Formula & Symmetry & Case & Method & Remark & Result & experiment \\
\hline
IrCeSb & Pnma, #62 & v$_{\mathrm{Ce}}^{0}$, 24-atom supercell, referenced to the pure elements & MS1 & - & ΔE$_f$ 3.74 eV & - \\
Ti3In2Se6 & C2/m & (010) surface, 5.3 Å film & HSE06 & - & CBM depth below vacuum 4.26 eV & - \\
GaRh$_7$ & Fm$\bar{3}$m, #225 & Cd$_{\mathrm{Ga}}$, substitution level 1/4 & r2SCAN & - & energy of substitution 1.50 eV & - \\
TiVLiSe$_4$ & Cm, #8 & - & MS-PBEl & - & density of states N(E) averaged over approximately E$_F$ ± 0.2 eV 0.213 states/eV per atom; spin polarisation in the vicinity of the Fermi level 68.36 %; highest spin magnetic moment among all atomic sites 1.765 Bohr magnetons & - \\
PrMg$_3$ & Fm$\bar{3}$m, #225 & - & r2SCAN & doubtful & heat of formation -0.09 eV atom⁻¹ & formation enthalpy = -46.7 kJ/mol \\
Sc$_8$As$_4$S$_3$ & C2/m, #12 & - & r2SCAN-L & doubtful: it includes the strain energy of another functional's geometry & heat of formation -1.61 eV atom⁻¹ & - \\
NiRuW$_2$ & P4/mmm, #123 & Pd$_{\mathrm{Ni}}$, substitution level 1/8 & LDA & doubtful: it includes the strain energy of another functional's geometry & energy of substitution 0.12 eV & - \\
In$_3$RuY$_2$ & P6$_3$/mmc, #194 & In$_{\mathrm{Ru}}^{0}$, 36-atom supercell, referenced to the pure elements & PET-MAD-S 1.6 (machine-learned potential) & - & ΔE$_f$ -0.02 eV & - \\
Al$_8$As$_3$PSb$_4$ & R$\bar{3}$m, #166 & - & SCAN+rVV10 & doubtful: it includes the strain energy of another functional's geometry & formation energy referenced to the R$\bar{3}$m phases of Al$_2$AsSb and Al$_2$PSb 2.864 meV per atom & - \\
Ru$_2$YLaSi$_2$ & P4mm, #99 & - & vdW-DF-cx & - & density of states N(E) averaged over approximately E$_F$ ± 0.4 eV 0.650 states/eV per atom & - \\
FeCl4 & Cmmm & neutral Cl vacancy (2-fold site), 40-atom cell & HSE06 & - & calculated HOMO-LUMO energy gap ΔE$_{HL}$ 0.131 eV; total spin moment m$_s$ of the cell 1 Bohr magnetons; highest spin magnetic moment among all atomic sites 3.966 Bohr magnetons & - \\
PdSeICl & P-1 & sheet, 2 layers & r2SCAN+rVV10 & doubtful: the cells may differ in a second way, such as a distortion that only some of them made, so their differences needn't come from the stated change & separation of the outermost nuclei along the surface normal 15.78 Å; average layer-to-layer distance 8.824 Å & - \\